## tetragonal CuAlTe2 (copper aluminum telluride) (I-42d)
r²SCAN+rVV10 results
average on-site harmonic force constant for copper: 68 N/m
average on-site harmonic force constant for aluminum: 137 N/m
average on-site harmonic force constant for tellurium: 135 N/m

## triclinic AgNi(SO4)2 (P-1)
r²SCAN+U results
average on-site harmonic force constant for silver: 125 N/m
average on-site harmonic force constant for nickel: 181 N/m
average on-site harmonic force constant for sulfur: 1133 N/m
average on-site harmonic force constant for oxygen: 357 N/m

## orthorhombic TiSe (titanium monoselenide) (Pnma)
r²SCAN results
average on-site harmonic force constant for titanium: 141 N/m
average on-site harmonic force constant for selenium: 153 N/m

## orthorhombic Mg2InPN4 (Pmn2_1)
r²SCAN results
average on-site harmonic force constant for magnesium: 191 N/m
average on-site harmonic force constant for indium: 238 N/m
average on-site harmonic force constant for phosphorus: 668 N/m
average on-site harmonic force constant for nitrogen: 324 N/m

## tetragonal KPrTe4 (P4/nbm)
r²SCAN+rVV10 results
average on-site harmonic force constant for potassium: 27 N/m
average on-site harmonic force constant for praseodymium: 105 N/m
average on-site harmonic force constant for tellurium: 81 N/m

## rhombohedral Sr6CdZr(BO3)6 (R-3)
r²SCAN results
average on-site harmonic force constant for strontium: 111 N/m
average on-site harmonic force constant for cadmium: 126 N/m
average on-site harmonic force constant for zirconium: 419 N/m
average on-site harmonic force constant for boron: 612 N/m
average on-site harmonic force constant for oxygen: 298 N/m

## tetragonal BaS2 (barium disulfide) (I4/mcm)
r²SCAN+rVV10 results
average on-site harmonic force constant for barium: 77 N/m
average on-site harmonic force constant for sulfur: 112 N/m

## triclinic C6H12N6O10Zn (P-1)
r²SCAN+rVV10 results
average on-site harmonic force constant for zinc: 144 N/m
average on-site harmonic force constant for carbon: 826 N/m
average on-site harmonic force constant for oxygen: 450 N/m
average on-site harmonic force constant for nitrogen: 705 N/m
average on-site harmonic force constant for hydrogen: 257 N/m

## antiperovskite Dy3AlC
r²SCAN results
average on-site harmonic force constant for dysprosium: 117 N/m
average on-site harmonic force constant for aluminum: 53 N/m
average on-site harmonic force constant for carbon: 136 N/m

## trigonal YMgCuP2 (P3m1)
r²SCAN results
average on-site harmonic force constant for yttrium: 125 N/m
average on-site harmonic force constant for magnesium: 113 N/m
average on-site harmonic force constant for copper: 51 N/m
average on-site harmonic force constant for phosphorus: 145 N/m

## orthorhombic CaTi2O4 (Cmcm)
r²SCAN+U results
average on-site harmonic force constant for calcium: 155 N/m
average on-site harmonic force constant for titanium: 263 N/m
average on-site harmonic force constant for oxygen: 185 N/m

## monoclinic Ag2TeO3 (silver tellurite) (P2_1/c)
r²SCAN results
average on-site harmonic force constant for silver: 50 N/m
average on-site harmonic force constant for tellurium: 458 N/m
average on-site harmonic force constant for oxygen: 165 N/m

## rhombohedral RbIn3Cr2O8(OH)6 (R-3m)
r²SCAN results
average on-site harmonic force constant for rubidium: 46 N/m
average on-site harmonic force constant for indium: 284 N/m
average on-site harmonic force constant for chromium: 996 N/m
average on-site harmonic force constant for oxygen: 319 N/m
average on-site harmonic force constant for hydrogen: 269 N/m

## monoclinic Sr2Te3O8 (C2/c)
r²SCAN results
average on-site harmonic force constant for strontium: 125 N/m
average on-site harmonic force constant for tellurium: 488 N/m
average on-site harmonic force constant for oxygen: 203 N/m

## YPdF5 (P-1)
r²SCAN results
average on-site harmonic force constant for yttrium: 262 N/m
average on-site harmonic force constant for palladium: 373 N/m
average on-site harmonic force constant for fluorine: 120 N/m

## cubic La3Al5S12 (Ia-3d)
r²SCAN results
average on-site harmonic force constant for lanthanum: 121 N/m
average on-site harmonic force constant for aluminum: 165 N/m
average on-site harmonic force constant for sulfur: 131 N/m

## cubic Sr2P7Br (P2_13)
r²SCAN results
average on-site harmonic force constant for strontium: 54 N/m
average on-site harmonic force constant for phosphorus: 184 N/m
average on-site harmonic force constant for bromine: 29 N/m

## hexagonal K2Pb3(CO3)3F2 (P6_3/mmc)
r²SCAN+rVV10 results
average on-site harmonic force constant for potassium: 44 N/m
average on-site harmonic force constant for lead: 104 N/m
average on-site harmonic force constant for carbon: 864 N/m
average on-site harmonic force constant for oxygen: 365 N/m
average on-site harmonic force constant for fluorine: 53 N/m

## CuMg30AlO32 (P4/mmm)
r²SCAN results
average on-site harmonic force constant for copper: 59 N/m
average on-site harmonic force constant for magnesium: 193 N/m
average on-site harmonic force constant for aluminum: 299 N/m
average on-site harmonic force constant for oxygen: 201 N/m

## rhombohedral FeVF6 (R-3)
r²SCAN+U results
average on-site harmonic force constant for iron: 303 N/m
average on-site harmonic force constant for vanadium: 389 N/m
average on-site harmonic force constant for fluorine: 124 N/m

## Cu2GeTe3 (Imm2)
r²SCAN+rVV10 results
average on-site harmonic force constant for copper: 78 N/m
average on-site harmonic force constant for germanium: 136 N/m
average on-site harmonic force constant for tellurium: 126 N/m

## tetragonal TbBi2O4Br (P4/mmm)
r²SCAN results
average on-site harmonic force constant for terbium: 191 N/m
average on-site harmonic force constant for bismuth: 214 N/m
average on-site harmonic force constant for oxygen: 155 N/m
average on-site harmonic force constant for bromine: 35 N/m

## hexagonal Gd5Pb3 (P6_3/mcm)
r²SCAN results
average on-site harmonic force constant for gadolinium: 75 N/m
average on-site harmonic force constant for lead: 88 N/m

## AgMg2InSe4 (I-42m)
r²SCAN+rVV10 results
average on-site harmonic force constant for silver: 49 N/m
average on-site harmonic force constant for magnesium: 97 N/m
average on-site harmonic force constant for indium: 147 N/m
average on-site harmonic force constant for selenium: 119 N/m